Simulation summary

formula, system, theory, remark, vertical level above valence band of β-Ga2O3 (charge +1 to +2) [eV], E_relax after vertical transition (+1 → +2) [eV], ΔQ between the relaxed geometries of charge states +2 and +1 [amu^½ Å]
single O vacancy in the near-interface region of an amorphous SiO2/(-201)-oriented β-Ga2O3 structure, "site 3.8 Å inside β-Ga2O3, measured from interface 2, coordinated by 3 Ga", HSE06 hybrid DFT, one site in one model; a metastable level; this method missed its lab check; includes rebonding, 0.87, 2.19, 9.3